bare Mo(110) surface, reaction SiH2(NEt2)2 → SiH(NEt2)2* + H* (SiH2(NEt2)2 = bis(diethylamino)silane) at a full inhibitor layer of (dimethylamino)trimethylsilane (bound by SiMe3(NMe2) → SiC5H14N* + ½ H2; 2.0 per nm²), 1.54 nm² surface unit cell by r2SCAN+rVV10 (remark: not checked against measurements; the inhibitors move aside, over an unknown barrier) => final-state energy with products adsorbed, relative to reactants at infinite separation -1.70 eV
bare Ru(0001) surface, reaction [C2H3O2]* + MoCl5 → Cl* + [C2H3O2]MoCl4* at a full inhibitor layer of acetic acid (bound by AcOH → C2H3O2* + ½ H2; 7.6 per nm²), less one molecule per cell,, 1.57 nm² surface unit cell by r2SCAN+rVV10 (remark: not checked against measurements) => final-state energy with products adsorbed, relative to reactants at infinite separation -2.53 eV
non-crystalline SiO2 with 4.1 surface OH groups per square nanometer, reaction [CH3O3S]* + Hf(NMe2)4 → NMe2* + [CH3O3S]Hf(NMe2)3 (Hf(NMe2)4 = tetrakis(dimethylamido)hafnium) at a full inhibitor layer of methanesulfonic acid (bound by MeSO3H + OH* → CH3SO3* + H2O; 3.4 per nm²), 1.45 nm² surface unit cell by HSE06-D3(BJ)//r2SCAN+rVV10 (remark: not checked against measurements; one patch of a glass that a learned potential made; the separated products may be too high; the slab has a lower form) => reaction energy between isolated reactants and isolated products -0.54 eV